Computed values

orthorhombic ordered ZrSe0.5S1.5 (space group Pmn2_1, no. 31) / r²SCAN+rVV10 / hole effective mass along c: 0.50 m0 / a-axis hole mass mh,a: 0.69 m0 / hole effective mass along [010]: 1.3 m0
orthorhombic Sc5MgIn2 (space group Amm2, no. 38) / r2SCAN / Vzz(Mg): -0.29 ×10²¹ V/m² / EFG asymmetry (Mg): 0.86 / Mg quadrupolar coupling constant CQ (absolute value): 1.41 MHz / highest zero-field quadrupole resonance frequency of the Mg nuclei: 0.383 MHz
anti-ThCr2Si2-type La2BiO2 / r2SCAN / Bi quadrupolar coupling constant CQ (absolute value): 804 MHz / highest zero-field quadrupole resonance frequency of the Bi nuclei: 134 MHz / Vzz(O): 0.59 ×10²¹ V/m² / EFG asymmetry (O): 0.00 / O quadrupolar coupling constant CQ (absolute value): 0.362 MHz / highest zero-field quadrupole resonance frequency of the O nuclei: 0.109 MHz
rhombohedral Ti3Nb3Sb2 (space group R32, no. 155) / r2SCAN / G-modulus: 48.0 GPa / Young's modulus E: 130 GPa / Poisson's coefficient ν: 0.36 / density: 7.68 g/cm^3 / bulk modulus −V(∂P/∂V): 152 GPa / universal anisotropy index A^U: 0.60
tetragonal NbPd4Au3 (space group I4/mmm, no. 139) / r2SCAN / C_abs/V of a small sphere in water (400–700 nm): 11 μm²/μm³ / C_abs/V of a small sphere in water (700–1350 nm): 2.6 μm²/μm³
RbCe2Br8 (space group P-1) / r²SCAN+U / volume per atom: 38.5 Å^3/atom
rhombohedral CaYAsSe (space group R3m, no. 160) / r²SCAN+rVV10 / volume per atom: 25.4 Å^3/atom
orthorhombic Nb5Rh6Ga (space group Immm, no. 71) / r2SCAN / partial DOS of Nb 4d states at EF per eV and Nb atom: 0.64 / partial DOS of Rh 4d states at EF per eV and Rh atom: 0.33 / partial DOS of Ga 4s states at EF per eV and Ga atom: 0.030 / partial DOS of Ga 4p states at EF per eV and Ga atom: 0.17